| Formula | Symmetry | System | Theory | Remark | Result |
|---|---|---|---|---|---|
| aluminum-doped wurtzite Zn$_{0.67}$Mg$_{0.33}$O (4.17% of the cation sites) with 2.08% compensating cation vacancies | - | stress-free, one quasi-random Zn29Mg16Al2O48 cell, uniform polarization reversal through the layered hexagonal structure | r2SCAN+rVV10 | - | spontaneous polarisation along c, taken as half the switched charge 82.0 μC/cm²; mean displacement of the anion sublattice relative to the cation sublattice 1.186 Å; effective charge of an anion over its travel -2.01 e |
| aqueous [Co(C6H8N3O2)(H2O)3]⁺ | - | octahedral, quartet, ligand bound by 1 amine N, 1 carboxyl O and 1 ring N, protonated at ring N; ligand, in any protonation state: L-histidinate | B3LYP-D4/C-PCM with no outer waters | - | highest ν$_{harm}$ 3833 cm-1 |
| α-cristobalite SiO$_2$(101) with 4.9 Si-CH$_3$ per nm² | - | etch step (*O)3Si(CH3) + HCl(g) → (*O)2SiCl(CH3) + *OH (HCl breaking the Si-O back bond), 1.63 nm² cell | HSE06-D3(BJ)//r2SCAN+rVV10 with a CCSD(T) cluster correction | r2SCAN+rVV10 missed its lab check on barriers | activation energy from the adsorbed state 1.76 eV; E(TS) − E(separated reactants) 1.44 eV; reverse barrier 0.66 eV |
| Au(C$_2$O$_4$)$_2$⁻ (aq) | - | square planar, singlet, ligand bound by 4 carboxyl O; ligand, in any protonation state: oxalate | ωB97M-V/SMD//B3LYP-D4 with no outer waters | - | highest occupied orbital eigenvalue ε$_H$ -10.531 eV; ε$_{LUMO}$ (orbital may be diffuse) -1.559 eV; implicit solvation energy -199.3 kJ mol⁻¹; dipole moment relative to the centre of mass 0.03 D |
| a-In–Ga–Zn–O with cation ratio In:Ga:Zn = 3:1:1 | - | In atom (neighbours O at 2.10, 2.21, 2.23, 2.35 and 2.40 Å; H at 1.81 Å; nearest metal Zn at 2.95 Å; 1.81 Å from the defect) at an O vacancy with one H 2.2 Å away (charge -1; as H on metal; the missing O was bonded to 2 In and 1 Zn; the metals nearest to the vacant site are In at 1.6 Å, Zn at 1.7 Å, In at 2.4 Å, Ga at 3.3 Å and In at 3.5 Å) | r2SCAN ΔSCF | not checked against measurements; a learned potential made the glass; it may ionize in a larger cell; metals trap two of the electrons, and in HSE06 such forms are almost never as stable as charge +1; without the cell's charged background, about 0.2 eV higher per unit of positive charge | ΔBE(In 3d) relative to the In mean in the defect-free film -0.14 eV |
| substrate-free ZrO$_2$ film with a thickness of 6 cation layers, cut parallel to the (010) plane of the polar Pca21 crystal | - | polar axis c, with 1 × (O added as a peroxide) on each face per 27 Å² cell | r2SCAN+rVV10 | not checked against measurements; the bare film is only metastable | energy change on O$_2$ uptake by the bare film to form peroxide, per oxygen atom added (negative if favored) 0.035 eV; ionization potential change ΔI compared with the bare slab (bulk valence band top to vacuum level, both faces averaged) 0.03 eV |
| ordered Hf$_{0.5}$Zr$_{0.5}$O$_2$ | Pc | pair made of an yttrium substitutional on zirconium and a vacant oxygen site (Y$_{\mathrm{Zr}}$–Va$_{\mathrm{O}}$), on the O site with 1 Hf + 2 Zr neighbours at a mean 2.11 Å, net spin 1 μB at charge 0 and 0 μB at charge -1, in a metastable form at charge -1 | r2SCAN meta-GGA | the pair isn't bound at some charges; such barriers missed their lab check, and real ones can be far lower | ΔE$_b$ for electron capture, q = 0 (classical, from potential energy curves along the configuration coordinate) 0.00 eV; E$_b$ (Marcus), electron capture, q = 0 0.00 eV |
| a-In–Ga–Zn–O with cation ratio In:Ga:Zn = 1:4:1 | - | Ga atom (bonded to 5 O at 1.87 to 2.02 Å), defect-free, quenched sample 6 | r2SCAN meta-GGA | such values missed their lab check; a learned potential made the glass | ⁷¹Ga quadrupolar coupling constant C_Q -14.5 MHz; asymmetry η$_Q$ of the quadrupole coupling tensor 0.87 |
| B on Si's site with added H near the interface of Si4O5N2 on Si(001) | - | 3.5 Å into the Si from interface 1 | HISS | one site in one model; one charge is only metastable; the same calculation in HSE06 missed its lab check | thermodynamic charge-state transition energy (0/-1) from the top of the silicon valence band 1.72 eV |
| CHCCHCC* dissociation to CCCHCC* and H* on the Al/Co-terminated CoAl(110) surface at a preadsorbed I coverage of 3.3 nm⁻² | - | 0.91 nm² cell | r2SCAN+rVV10//rev-vdW-DF2 | not checked against measurements; the slab's lower magnetic state isn't used | ΔE of reaction with adsorbates at infinite separation 0.16 eV |
| wurtzite ZnO with Li on 4.17% of the cation sites and compensating vacancies on 2.08% of the O sites | - | stress-free, one quasi-random Zn46Li2O47 cell | r2SCAN+rVV10 | - | Zn effective coordination number 3.9; average bond length of Zn 1.961 Å; Li effective coordination number 3.5; average bond length of Li 1.916 Å; O effective coordination number 4.0; average bond length of O 1.961 Å |
| a-InZnO (In:Zn = 1:1) | - | In atom (bonded to 4 O and 1 H; to 5 O without the defect; 1.83 Å from the defect) at an O vacancy holding one H (charge +1; as H on metal; the missing O was bonded to 1 In and 3 Zn; nearest metals In at 1.8 Å, Zn at 2.1 Å, Zn at 2.3 Å, Zn at 3.1 Å and Zn at 3.3 Å) | HSE06 on r2SCAN geometries | such values missed their lab check, which had only other elements; a learned potential made the glass; includes a lasting rearrangement of the glass | C_Q (e²qQ/h) of ¹¹⁵In 139 MHz |
| hydroxylated ZnO(10$\bar{1}$0) surface of wurtzite with 3.0 terminal OH, 3.0 bridging OH and 3.0 H$_2$O molecules per nm² | - | Mo atom (in F6Mo; bonded to 6 F, and to O of the surface) of reacted MoF6 (turned into F6MoO (with O from the slab, on Zn)), coverage 0.75 per nm² | PBEsol ΔSCF on r2SCAN+rVV10 geometries | its lab check passed, but had no case like this; its calibration, in a metal, may not carry over; other products may be lower; less sure, as electrons probably drifted into a level that the hole pulls down; functionals disagree widely; less sure for a transition metal in a compound | Mo 3d5/2 core ionization energy (relative to the vacuum level of the surface with no adsorbate, calibrated using one experimental peak) 237.96 eV |
| RuCl2(CO)3 on CO/Ru(0001) at a precoverage of 7.9 CO/nm² | - | slab area 1.02 × 10⁻¹⁴ cm² per cell | optB88-vdW//rev-vdW-DF2 | the same calculation in rev-vdW-DF2 missed its lab check on clean surfaces | binding energy to the surface (negative if bound) -2.37 eV |
| Cl* on Si-terminated CoSi$_2$(111) with CH$_3$* preadsorbed at a coverage of 5.4 nm⁻² | - | 1.12 nm² cell | rev-vdW-DF2 | this method missed its lab check on clean surfaces; the surface itself rearranges; the layer rearranges into a lower form than its reference | binding energy to the surface (negative if bound) -3.74 eV; E$_{ads}$ − E$_{ads}$(clean surface), positive if weaker -0.52 eV |
| 4H-SiC(000-1), with one H on each top C atom, after replacing 1.0 H per nm² by Cl | - | reaction H(surface) + 1/2 Cl2(g) → Cl(surface) + 1/2 H2(g), 0.98 nm² cell | rev-vdW-DF2//r2SCAN+rVV10 | r2SCAN+rVV10 missed its lab check on metals; on the hexagonally stacked one of this polytype's two terraces | coverage-averaged reaction energy, 0 → this coverage -0.29 eV |